ωB97X-D3(BJ) run on the gas-phase addition WO2Cl2 + NH3 → W(NH2O)(OH)Cl2 finished: transition-state entropy at 298 K and 1 bar (relative to the separated reactants, singlet path, step 2 of 2) = -147.3 J/(mol K), zero-point contribution to the transition-state enthalpy (relative to the separated reactants, singlet path, step 2 of 2) = 4.8 kJ/mol
ωB97X-D3(BJ) run on the gas-phase reaction Hf(CH3O)3Cp + Si(NH2)4 → Hf(CH3O)2(NH2)Cp + Si(NH2)3(OCH3), second reactant: a molecular model of an amino group; surface modeled: silicon nitride (remark: another of the model's groups binds in the highest saddle, which may lie too low) finished: transition-state entropy at 298 K and 1 bar (relative to the separated reactants, singlet path, step 1 of 2) = -243.6 J/(mol K), zero-point contribution to the transition-state enthalpy (relative to the separated reactants, singlet path, step 1 of 2) = 15.5 kJ/mol
ωB97X-D3(BJ) run on the gas-phase protolysis RhF6 + HI → RhF5I + HF finished: transition-state entropy at 298 K and 1 bar (relative to the separated reactants, quartet path, step 2 of 2) = -106.2 J/(mol K), zero-point contribution to the transition-state enthalpy (relative to the separated reactants, quartet path, step 2 of 2) = 10.2 kJ/mol
ωB97X-D3(BJ) run on ligand redistribution Ga(CH₃)₃(g) + TiCl₄(g) → Ga(CH₃)₂Cl(g) + Ti(CH₃)Cl₃(g) finished: transition-state entropy at 298 K and 1 bar (relative to the separated reactants, singlet path, step 1 of 2) = -197.0 J/(mol K), zero-point contribution to the transition-state enthalpy (relative to the separated reactants, singlet path, step 1 of 2) = 9.0 kJ/mol
ωB97X-D3(BJ) run on the gas-phase ligand exchange Ru(dmpd)2 + AlH3 → RuH(dmpd) + AlH2(dmpd), dmpd: 2,4-dimethylpentadienyl finished: transition-state entropy at 298 K and 1 bar (relative to the separated reactants, singlet path, step 1 of 2) = -152.9 J/(mol K), zero-point contribution to the transition-state enthalpy (relative to the separated reactants, singlet path, step 1 of 2) = 6.8 kJ/mol
ωB97X-D3(BJ) run on the gas-phase reaction HN(CH3)2 + Si(OCH3)(OSiH3)3 → CH3OH + Si(OSiH3)3(N(CH3)2), second reactant: a molecular model of a methoxy group; surface modeled: silica finished: transition-state entropy at 298 K and 1 bar (relative to the separated reactants, singlet path, step 2 of 2) = -235.0 J/(mol K), zero-point contribution to the transition-state enthalpy (relative to the separated reactants, singlet path, step 2 of 2) = 3.4 kJ/mol
ωB97X-D3(BJ) run on the gas-phase ligand exchange Rh(cod)Cp + AlH3 → RhH(cod) + AlH2Cp, cod: 1,5-cyclooctadiene finished: transition-state entropy at 298 K and 1 bar (relative to the separated reactants, singlet path, step 1 of 2) = -165.2 J/(mol K), zero-point contribution to the transition-state enthalpy (relative to the separated reactants, singlet path, step 1 of 2) = 7.2 kJ/mol
ωB97X-D3(BJ) run on gas-phase ligand exchange Pt(acac)2 + Si2H6 → PtH(acac) + CH3C(O)CHC(CH3)OSiH2SiH3, acac: acetylacetonate finished: transition-state entropy at 298 K and 1 bar (relative to the separated reactants, singlet path, step 1 of 2) = -146.9 J/(mol K), zero-point contribution to the transition-state enthalpy (relative to the separated reactants, singlet path, step 1 of 2) = 0.4 kJ/mol